DFT results

Task: estimate the r²SCAN result for a (110) slab of C1b SnPtMn.
Answer: surface energy σ 1.18 J/m²

Q: What does Boltzmann equation in r2SCAN+rVV10 give for AlGaSb₂ [P4̄m2] (temperature: 300)?
A: The direction-averaged lattice contribution to the thermal conductivity at 300 K from Boltzmann transport theory at the r2SCAN level is 41.94 W/m·K, the minimum over directions of the lattice thermal conductivity (LTC) at 300 K using r²SCAN with a dispersion correction is 38.98 W/m·K, the maximum-to-minimum directional phonon thermal conductivity ratio at 300 K from vdW-corrected r²SCAN is 1.11, the mean phonon Γ/ω (r2SCAN+vdW, 300 K) is 0.4 % and the relative coherence contribution to the lattice thermal conductivity at 300 K (BTE, r2SCAN) is 0.08 %.

Q: What does r²SCAN give for Ni6O7 [R-3]?
A: The cell volume per atom is 9.4 Å³ per atom.

Q: What does r²SCAN give for C15 Ni₂La [Fd3̄m]?
A: The density is 8.71 g/cm³, the energy above the convex hull of competing phases is 25 meV atom⁻¹, the E_coh is 4.66 eV atom⁻¹ and the electronic density of states at the Fermi level N(EF) is 0.50 per eV per atom.

Q: What does r²SCAN give for a (001) slab of Ti₃ZrGe₂ [I4mm]?
A: The surface energy σ is 1.60 J/m².

Q: What does r2SCAN+rVV10 give for CdIn2Se4 [P-42m]?
A: The density is 5.46 g/cm³, the energy above the convex hull of competing phases is -21 meV atom⁻¹ and the E_coh is 3.20 eV atom⁻¹.
When it is measured, the density is 5.54 g/cm³ (direct experimental density, not x-ray).

Q: What does r²SCAN give for SnAu₂Sc₂ [P4/mbm]?
A: The ΔEf is -0.81 eV atom⁻¹.

Q: What does r2SCANh give for Ga₂BaO₄ [P6₃]?
A: The cell volume per atom is 15.6 Å³ per atom.